Calculated properties

| Compound | Space group | Case | Method | Remark | Result |
|---|---|---|---|---|---|
| rhombohedral Bi3ScSe3Te3 | R3m | - | r²SCAN+D3(BJ) | - | min. optical phonon freq. at Γ (imag. as negative) 15.59 1/cm |
| rhombohedral MgO4Sc2 | R3m | - | DFT (LDA) | - | ΔHf -3.60 eV/atom |
| Nb4Rh4Ga2BiSb | I-4 | - | DFT-r2SCAN | without LO-TO splitting | highest-frequency Γ mode without LO–TO splitting 247 1/cm |
| hexagonal ordered Mo0.5W0.5Rh3 | P-6m2 | - | DFT-PBEsol | - | ΔHf -0.29 eV/atom |
| tetragonal ordered Sr0.5Ca0.5HfN2 | P4mm | -0.8% biaxial strain parallel to (001) | DFT-r2SCAN | - | energy difference ΔE with respect to the unstrained lattice 1.408 meV/atom; average in-plane stress (tensile positive) -1.754 GPa |
| TaRu2Cu | Fm-3m | on the lattice of TaRu2Al | DFT-HSE06 | - | calculated VBM–CBM gap 0.00 eV |
| tetragonal HfNRu | P4/nmm | - | WC | - | ΔHf -1.29 eV/atom |
| tetragonal HfMgN2 | I41/amd | - | DFT (LDA) | - | calculated minimum direct band gap 0.730 eV |